DFT results

## LaZnAl (P-6m2, #187)
r²SCAN results
electronic density of states near the Fermi level (within about 0.2 eV): 0.857 states/eV per atom
Fermi-surface average of vF: 3.465 10⁵ m/s
ħω_p (directional average): 3.701 eV
in-plane Drude plasma frequency: 3.460 eV
ωp ∥ c: 4.141 eV
product of resistivity and electron mean free path, averaged over directions: 15.25 10⁻¹⁶ Ω m²